compound; system; method; remark; result
gaseous Hf(SiH3)(NMe2)3; name: tris(dimethylamido)(silyl)hafnium; G0W0@ωB97X-D3(BJ)//ωB97X-D3(BJ); not checked against measurements; "binding energy of occupied level 1 (counted from the highest, with levels of like energy grouped) 8.3 eV; binding energy of occupied level 2 (counted from the highest, with levels of like energy grouped) 8.5 eV; binding energy of occupied level 3 (counted from the highest, with levels of like energy grouped) 8.6 eV; binding energy of occupied level 4 (counted from the highest, with levels of like energy grouped) 11.2 eV; binding energy of occupied level 5 (counted from the highest, with levels of like energy grouped) 11.4 eV; binding energy of occupied level 6 (counted from the highest, with levels of like energy grouped) 13.2 eV"
gaseous GaH3(CO); name: carbonyltrihydridogallium; G0W0@ωB97X-D3(BJ)//ωB97X-D3(BJ); -; binding energy of occupied level 1 (counted from the highest, with levels of like energy grouped) 10.9 eV
gaseous GaFBr; name: bromofluorogallium; G0W0@ωB97X-D3(BJ)//ωB97X-D3(BJ); not checked against measurements; "binding energy of occupied level 1 (counted from the highest, with levels of like energy grouped) 9.5 eV; binding energy of occupied level 2 (counted from the highest, with levels of like energy grouped) 11.4 eV; binding energy of occupied level 3 (counted from the highest, with levels of like energy grouped) 12.9 eV; binding energy of occupied level 4 (counted from the highest, with levels of like energy grouped) 13.7 eV; binding energy of occupied level 5 (counted from the highest, with levels of like energy grouped) 14.4 eV; binding energy of occupied level 6 (counted from the highest, with levels of like energy grouped) 14.5 eV"
gaseous IrMe(CO); name: carbonyl(methyl)iridium; G0W0@ωB97X-D3(BJ)//ωB97X-D3(BJ); not checked against measurements; "binding energy of occupied level 1 (counted from the highest, with levels of like energy grouped) 7.8 eV; binding energy of occupied level 2 (counted from the highest, with levels of like energy grouped) 8.1 eV; binding energy of occupied level 3 (counted from the highest, with levels of like energy grouped) 9.3 eV; binding energy of occupied level 4 (counted from the highest, with levels of like energy grouped) 9.6 eV; binding energy of occupied level 5 (counted from the highest, with levels of like energy grouped) 11.7 eV; binding energy of occupied level 6 (counted from the highest, with levels of like energy grouped) 14.3 eV"
gaseous MoOCl; name: chlorooxomolybdenum; G0W0@ωB97X-D3(BJ)//ωB97X-D3(BJ); not checked against measurements; "binding energy of occupied level 1 (counted from the highest, with levels of like energy grouped) 8.5 eV; binding energy of occupied level 2 (counted from the highest, with levels of like energy grouped) 10.1 eV; binding energy of occupied level 3 (counted from the highest, with levels of like energy grouped) 12.0 eV; binding energy of occupied level 4 (counted from the highest, with levels of like energy grouped) 12.0 eV; binding energy of occupied level 5 (counted from the highest, with levels of like energy grouped) 12.3 eV; binding energy of occupied level 6 (counted from the highest, with levels of like energy grouped) 12.4 eV"
gaseous GeF2(OH)2; name: difluorodihydroxygermane; G0W0@ωB97X-D3(BJ)//ωB97X-D3(BJ); -; "binding energy of occupied level 1 (counted from the highest, with levels of like energy grouped) 13.4 eV; binding energy of occupied level 2 (counted from the highest, with levels of like energy grouped) 14.2 eV; binding energy of occupied level 3 (counted from the highest, with levels of like energy grouped) 15.3 eV; binding energy of occupied level 4 (counted from the highest, with levels of like energy grouped) 15.6 eV; binding energy of occupied level 5 (counted from the highest, with levels of like energy grouped) 16.2 eV; binding energy of occupied level 6 (counted from the highest, with levels of like energy grouped) 17.1 eV"
gaseous MeNHNH2; name: methylhydrazine; G0W0@ωB97X-D3(BJ)//ωB97X-D3(BJ); -; "binding energy of occupied level 1 (counted from the highest, with levels of like energy grouped) 9.6 eV; binding energy of occupied level 2 (counted from the highest, with levels of like energy grouped) 10.2 eV; binding energy of occupied level 3 (counted from the highest, with levels of like energy grouped) 13.9 eV; binding energy of occupied level 4 (counted from the highest, with levels of like energy grouped) 14.7 eV; binding energy of occupied level 5 (counted from the highest, with levels of like energy grouped) 16.0 eV; binding energy of occupied level 6 (counted from the highest, with levels of like energy grouped) 16.6 eV"
gaseous MgCp2; name: bis(cyclopentadienyl)magnesium; G0W0@ωB97X-D3(BJ)//ωB97X-D3(BJ); -; binding energy of occupied level 1 (counted from the highest, with levels of like energy grouped) 8.3 eV